Simulation summary

MoTiTe4 in P2/m, on the lattice of HfTiTe4 | vdW-DF-cx | magnetic moment 0.25 μ_B/atom
NdY2O4Cl in P4/mmm | sX-LDA | magnetic moment 0.38 μ_B/atom
Co2NiCu in P2_1/m | HSE12s (remark: doubtful: the run may have ended in a false, metastable or unconverged electronic or spin state) | magnetic moment 1.29 μ_B/atom
ZrRuCoGa in P4/nmm | DFT-PBEsol | magnetic moment 0.04 μ_B/atom
VCu3 in Pm-3m | MVS | magnetic moment 0.79 μ_B/atom
RbCeS2 in R-3m | DFT-r2SCAN | magnetic moment 0.25 μ_B/atom
CdMnTe2 in Cm, +2% biaxial strain in the (001) plane | DFT-PBEsol | magnetic moment 0.00 μ_B/atom
Sr3PbCu2O6 in P1, C2 ordering | DFT-PBEsol (remark: doubtful) | magnetic moment 0.00 μ_B/atom
KRhF6 in R-3, biaxially strained by -1% in the (10-10) plane | DFT-HSE06 | magnetic moment 0.25 μ_B/atom
NaAgMnTe2 in Cm, under 1.5 GPa | mBJ | magnetic moment 0.00 μ_B/atom
WV3S2Se6 in P3m1, on the lattice of WMo3S2Se6 | r²SCAN+rVV10 | magnetic moment 0.25 μ_B/atom
CoIr2Si4 in C2/m | DFT-r2SCAN | magnetic moment 0.07 μ_B/atom
CrV2Te4 in Cm | DFT-r2SCAN | magnetic moment 0.30 μ_B/atom
PbCrF6 in Fm-3m | SCAN+rVV10 | magnetic moment 0.25 μ_B/atom
CaReF6 in R-3, -2.4% strain along the [0001] axis, no transverse cell relaxation | B1WC | magnetic moment 0.38 μ_B/atom
NpAsTe in P4/nmm | PBEsol+SOC | magnetic moment 1.06 μ_B/atom